DFT results

crystal	symmetry	case	theory	remark	result
B4 zinc oxide	-	(Hᵢ–Va_Zn) defect complex, charge 0, spin 1/2, about C1 symmetry, nucleus: H with 1 O at 0.98 Å, part of the defect, 2.83 Å from the atom with the most spin	DD-PBE0 on HSE06 geometries	-	¹H Fermi contact coupling 0.10 MHz; electron–nuclear dipolar coupling A_dip of ¹H (A∥ = A_iso + 2A_dip) 3.14 MHz; spin density integrated over the atom's Voronoi cell 0.000 electrons
m-hafnia	-	(Hᵢ–Fᵢ) defect complex, charge -1, spin 1/2, about C1 symmetry, nucleus: H with 1 O at 0.97 Å and 1 Hf at 2.42 Å, part of the defect, 2.42 Å from the atom with the most spin	PBEsol on HSE06 geometries	this charge is never the stable one	¹H Fermi contact coupling 9.89 MHz; electron–nuclear dipolar coupling A_dip of ¹H (A∥ = A_iso + 2A_dip) 1.54 MHz; spin density integrated over the atom's Voronoi cell 0.013 electrons
4H-silicon carbide	P6₃mc	(Nᵢ–Hᵢ) defect complex, 4H polytype, charge +1, spin 1/2, about Cs symmetry, nucleus: H with 1 C at 1.09 Å, part of the defect, 1.98 Å from the atom with the most spin	PBEsol on HSE06 geometries	-	¹H Fermi contact coupling -9.88 MHz; electron–nuclear dipolar coupling A_dip of ¹H (A∥ = A_iso + 2A_dip) 5.09 MHz; spin density integrated over the atom's Voronoi cell 0.009 electrons
zinc-blende gallium arsenide	F-43m	(Hᵢ–Va_Ga) defect complex, charge 0, spin 1, about Cs symmetry, nucleus: H with 1 As at 1.51 Å, part of the defect, 2.95 Å from the atom with the most spin	HSE06	the ground state is unsure	¹H Fermi contact coupling 1.12 MHz; electron–nuclear dipolar coupling A_dip of ¹H (A∥ = A_iso + 2A_dip) 0.70 MHz; spin density integrated over the atom's Voronoi cell 0.040 electrons; l = 0 projected spin population in the atom's PAW sphere 0.001 electrons
alpha-quartz SiO2	P3221	Hf on Si's site next to interstitial H, charge 0, spin 1/2, about C1 symmetry, nucleus: H with 6 O at 2.30 to 2.53 Å and 1 Hf at 2.34 Å, part of the defect and with the most spin	r2SCAN on HSE06 geometries	this charge is never the stable one	¹H Fermi contact coupling 1394 MHz; electron–nuclear dipolar coupling A_dip of ¹H (A∥ = A_iso + 2A_dip) 5.01 MHz; spin density integrated over the atom's Voronoi cell 0.793 electrons
hexagonal boron nitride	-	(Hᵢ–Va_B) defect complex, at the measured lattice, charge 0, spin 1, about C2v symmetry, nucleus: H with 1 N at 1.02 Å, part of the defect, 1.96 Å from the atom with the most spin	r2SCAN on HSE06 geometries	-	¹H Fermi contact coupling -6.87 MHz; electron–nuclear dipolar coupling A_dip of ¹H (A∥ = A_iso + 2A_dip) 10.3 MHz; spin density integrated over the atom's Voronoi cell 0.084 electrons
diamond cubic Si	Fd-3m	interstitial Fe next to interstitial H, charge 0, spin 3/2, about Cs symmetry, nucleus: H with 1 Si at 1.58 Å, part of the defect, 3.47 Å from the atom with the most spin	DD-PBE0 on HSE06 geometries	-	¹H Fermi contact coupling 9.40 MHz; electron–nuclear dipolar coupling A_dip of ¹H (A∥ = A_iso + 2A_dip) 1.50 MHz; spin density integrated over the atom's Voronoi cell 0.022 electrons
monoclinic zirconium dioxide	-	point defect Hᵢ, charge 0, spin 1/2, about C1 symmetry, nucleus: H with 1 O at 0.98 Å and 1 Zr at 2.36 Å, part of the defect, 2.36 Å from the atom with the most spin	HSE06	this charge is never the stable one	¹H Fermi contact coupling 6.27 MHz; electron–nuclear dipolar coupling A_dip of ¹H (A∥ = A_iso + 2A_dip) 2.46 MHz; spin density integrated over the atom's Voronoi cell 0.011 electrons; l = 0 projected spin population in the atom's PAW sphere 0.001 electrons
hafnium silicate (HfSiO₄)	I4₁/amd	(Hᵢ–Va_O) defect complex, charge -2, spin 1/2, about C1 symmetry, nucleus: H with 2 Hf at 1.86 to 2.02 Å, 1 Si at 2.01 Å and 1 O at 2.11 Å, part of the defect, 1.86 Å from the atom with the most spin	r2SCAN on HSE06 geometries	-	¹H Fermi contact coupling -8.54 MHz; electron–nuclear dipolar coupling A_dip of ¹H (A∥ = A_iso + 2A_dip) -5.96 MHz; spin density integrated over the atom's Voronoi cell 0.120 electrons
hexagonal lanthana	-	(Hᵢ–Hᵢ) defect complex, charge -1, spin 1/2, about C2 symmetry, nucleus: H with 6 O at 2.55 to 2.56 Å and 6 La at 2.63 to 2.66 Å, part of the defect, 3.96 Å from the atom with the most spin	PBEsol on HSE06 geometries	this charge is never the stable one	¹H Fermi contact coupling 2.72 MHz; electron–nuclear dipolar coupling A_dip of ¹H (A∥ = A_iso + 2A_dip) 0.99 MHz; spin density integrated over the atom's Voronoi cell 0.002 electrons
wurtzite aluminum nitride	-	(Hᵢ–Va_Al) defect complex, charge 0, spin 1, about Cs symmetry, nucleus: H with 1 N at 1.03 Å, part of the defect, 2.65 Å from the atom with the most spin	HSE06	-	¹H Fermi contact coupling 0.72 MHz; electron–nuclear dipolar coupling A_dip of ¹H (A∥ = A_iso + 2A_dip) -1.32 MHz; spin density integrated over the atom's Voronoi cell 0.009 electrons; p contribution to the site's PAW-sphere spin magnetisation -0.001 electrons
beta-silicon nitride	P6₃/m	(Hᵢ–Va_N) defect complex, charge +1, spin 1/2, on the N site with 3 Si at a mean 1.73 Å, about Cs symmetry, nucleus: H with 1 Si at 1.54 Å, part of the defect, 2.18 Å from the atom with the most spin	HSE06	this charge is never the stable one	¹H Fermi contact coupling 58.1 MHz; electron–nuclear dipolar coupling A_dip of ¹H (A∥ = A_iso + 2A_dip) 23.4 MHz; spin density integrated over the atom's Voronoi cell 0.210 electrons; l = 0 projected spin population in the atom's PAW sphere 0.015 electrons; p contribution to the site's PAW-sphere spin magnetisation 0.013 electrons
rock-salt magnesium oxide	-	(Hᵢ–Va_Mg) defect complex, charge +1, spin 1, about Cs symmetry, nucleus: H with 1 O at 0.98 Å, part of the defect, 3.14 Å from the atom with the most spin	PBEsol on HSE06 geometries	HSE06, which gave the structure, may spread the hole too far	¹H Fermi contact coupling -0.09 MHz; electron–nuclear dipolar coupling A_dip of ¹H (A∥ = A_iso + 2A_dip) 1.09 MHz; spin density integrated over the atom's Voronoi cell -0.001 electrons
corundum (aluminum oxide)	-	(Hᵢ–Hᵢ) defect complex, charge +1, spin 1/2, about C1 symmetry, nucleus: H with 1 H at 1.14 Å, part of the defect and with the most spin	PBEsol on HSE06 geometries	this charge is never the stable one	¹H Fermi contact coupling 1046 MHz; electron–nuclear dipolar coupling A_dip of ¹H (A∥ = A_iso + 2A_dip) 9.60 MHz; spin density integrated over the atom's Voronoi cell 0.432 electrons
cubic indium(III) oxide	-	(Oᵢ–Hᵢ) defect complex, charge 0, spin 1/2, about C1 symmetry, nucleus: H with 1 O at 0.98 Å, part of the defect, 3.44 Å from the atom with the most spin	PBEsol on HSE06 geometries	this charge is never the stable one	¹H Fermi contact coupling 0.85 MHz; electron–nuclear dipolar coupling A_dip of ¹H (A∥ = A_iso + 2A_dip) 1.54 MHz; spin density integrated over the atom's Voronoi cell 0.001 electrons
rutile (titanium dioxide)	-	(Hᵢ–Hᵢ) defect complex, charge 0, spin 1, about C1 symmetry, nucleus: H with 1 O at 0.98 Å, part of the defect, 3.69 Å from the atom with the most spin	DD-PBE0 on HSE06 geometries	-	¹H Fermi contact coupling -0.01 MHz; electron–nuclear dipolar coupling A_dip of ¹H (A∥ = A_iso + 2A_dip) 0.52 MHz; spin density integrated over the atom's Voronoi cell 0.000 electrons
wurtzite gallium nitride	-	(Hᵢ–Va_N) defect complex, charge +1, spin 1/2, about Cs symmetry, nucleus: H with 2 Ga at 1.79 Å, part of the defect, 2.5 Å from the atom with the most spin	r2SCAN on HSE06 geometries	this charge is never the stable one	¹H Fermi contact coupling 127 MHz; electron–nuclear dipolar coupling A_dip of ¹H (A∥ = A_iso + 2A_dip) 6.23 MHz; spin density integrated over the atom's Voronoi cell 0.152 electrons
alpha-quartz germania	P3₁21	(Hᵢ–Va_O) defect complex, charge 0, spin 1/2, about C1 symmetry, nucleus: H with 1 O at 0.98 Å, part of the defect, 3.39 Å from the atom with the most spin	r2SCAN on HSE06 geometries	this charge is never the stable one	¹H Fermi contact coupling -1.23 MHz; electron–nuclear dipolar coupling A_dip of ¹H (A∥ = A_iso + 2A_dip) -1.62 MHz; spin density integrated over the atom's Voronoi cell 0.003 electrons
sinoite (disilicon dinitride oxide)	-	(Hᵢ–N_O) defect complex, charge +1, spin 1/2, about Cs symmetry, nucleus: H with 1 N at 1.03 Å, part of the defect, 1.03 Å from the atom with the most spin	DD-PBE0 on HSE06 geometries	-	¹H Fermi contact coupling -47.0 MHz; electron–nuclear dipolar coupling A_dip of ¹H (A∥ = A_iso + 2A_dip) 23.7 MHz; spin density integrated over the atom's Voronoi cell 0.029 electrons
ordered Hf₀.₅Zr₀.₅O₂	Pc	(Hᵢ–F_O) defect complex, polar orthorhombic phase, Hf and Zr in alternate (001) planes, charge +1, spin 1/2, on the O site with 1 Hf and 2 Zr at a mean 2.11 Å, about C1 symmetry, nucleus: H with 1 O at 0.97 Å, 1 Zr at 2.44 Å and 1 Hf at 2.47 Å, part of the defect, 4.82 Å from the atom with the most spin	DD-PBE0 on HSE06 geometries	this charge is never the stable one	¹H Fermi contact coupling 0.02 MHz; electron–nuclear dipolar coupling A_dip of ¹H (A∥ = A_iso + 2A_dip) 0.54 MHz; spin density integrated over the atom's Voronoi cell 0.000 electrons
zinc-blende Si₀.₅Ge₀.₅	-	(Hᵢ–B_Ge) defect complex, an ordered alloy, charge -1, spin 1/2, about C3v symmetry, nucleus: H with 1 B at 1.32 Å and 1 Si at 1.75 Å, part of the defect, 1.75 Å from the atom with the most spin	DD-PBE0 on HSE06 geometries	this charge is never the stable one; probably depends on the cell's size	¹H Fermi contact coupling -19.1 MHz; electron–nuclear dipolar coupling A_dip of ¹H (A∥ = A_iso + 2A_dip) 11.7 MHz; spin density integrated over the atom's Voronoi cell 0.060 electrons
IGZO (InGaZnO₄)	P2/m	(Hᵢ–Li_Zn) defect complex, Ga and Zn ordered in rows, charge +1, spin 1/2, about C1 symmetry, nucleus: H with 1 O at 0.99 Å and 1 Li at 1.82 Å, part of the defect, 3.1 Å from the atom with the most spin	PBEsol on HSE06 geometries	-	¹H Fermi contact coupling -0.20 MHz; electron–nuclear dipolar coupling A_dip of ¹H (A∥ = A_iso + 2A_dip) 1.17 MHz; spin density integrated over the atom's Voronoi cell 0.000 electrons
beta-Ga2O3	C2/m	C on O's site next to interstitial H, charge 0, spin 1/2, on the O site with 3 Ga at a mean 1.91 Å, about Cs symmetry, nucleus: H with 1 C at 1.08 Å, part of the defect, 1.08 Å from the atom with the most spin	HSE06	this charge is never the stable one	¹H Fermi contact coupling -41.6 MHz; electron–nuclear dipolar coupling A_dip of ¹H (A∥ = A_iso + 2A_dip) -15.4 MHz; spin density integrated over the atom's Voronoi cell 0.051 electrons; l = 0 projected spin population in the atom's PAW sphere -0.010 electrons; p contribution to the site's PAW-sphere spin magnetisation 0.005 electrons